LiH3SO [C2/m] by r2SCAN+D3(BJ) (remark: doubtful: the cell and its end members may not have kept one structure) → LiH3O2–LiH3S2 mixing energy (C2/m endmembers as reference) 77.75 meV/atom